1. triclinic Al3Ga5N4P4 in P1: r²SCAN0 (remark: doubtful: it includes the strain energy of another functional's geometry) enthalpy of mixing ΔH_mix from the Cm end members Ga2NP and Al2NP 17.97 meV/atom
2. Al5Ga3N4P4 in P1: optB88-vdW (remark: doubtful: it includes the strain energy of another functional's geometry) enthalpy of mixing ΔH_mix from the Cm end members Ga2NP and Al2NP 38.57 meV/atom